Computed values

formula  symmetry  case  method  remark  result
2H-TaSe₂  -  Sb atom occupying a Se lattice site (Sb_Se), x_Sb = 25%  r²SCAN+D3(BJ)  -  length of lattice vector a 3.369 angstrom; cell parameter along the c axis 13.72 angstrom; mean distance between the dopant and its 3 nearest neighbours 2.977 angstrom; volume change per atom 1.019 %
CoNb₄P  P4/mcc  Te atom occupying a P lattice site (Te_P), substituted fraction x = 1/4  r2SCAN  -  length of lattice vector a 6.178 angstrom; cell parameter along the c axis 5.068 angstrom; mean distance between the dopant and its 10 nearest neighbours 2.753 angstrom; volume change per atom 3.438 %
Mn₃ZnO₇  R-3  Ag atom occupying a Zn lattice site (Ag_Zn), substituted fraction x = 1/4  r2SCAN  not the ground state  length of lattice vector a 7.530 angstrom; cell parameter along the c axis 14.68 angstrom; mean distance between the dopant and its 4 nearest neighbours 2.126 angstrom; volume change per atom 2.734 %
Mo₆Ti  Fmmm  -  r2SCAN  -  length of lattice vector a 3.150 angstrom; length of lattice vector b 4.483 angstrom; cell parameter along the c axis 31.08 angstrom; ρ 9.437 g/cm^3; average nearest-neighbour interatomic distance 2.714 angstrom; minimum atomic pair distance r_min 2.706 angstrom
CdZnSeTe  Cc  Cu substituting for Zn, 1 in 8  r2SCAN  -  length of lattice vector a 8.631 angstrom; length of lattice vector b 8.661 angstrom; cell parameter along the c axis 7.407 angstrom; mean distance between the dopant and its 4 nearest neighbours 2.498 angstrom; volume change per atom -0.764 %
WV₄Zr  F-43m  -  r2SCAN  -  length of lattice vector a 7.147 angstrom
In₇Pt₃  Im-3m  vanadium atom occupying an In lattice site (4-fold site), substituted fraction x = 1/28  r2SCAN  -  length of lattice vector a 9.488 angstrom; mean distance between the dopant and its 4 nearest neighbours 2.801 angstrom; volume change per atom -0.494 %
Ca2PtNi3  R-3m  Sr substituting for Ca, 1 in 8  r2SCAN  -  length of lattice vector a 5.100 angstrom; cell parameter along the c axis 12.87 angstrom; mean distance between the dopant and its 16 nearest neighbours 3.087 angstrom; volume change per atom 1.234 %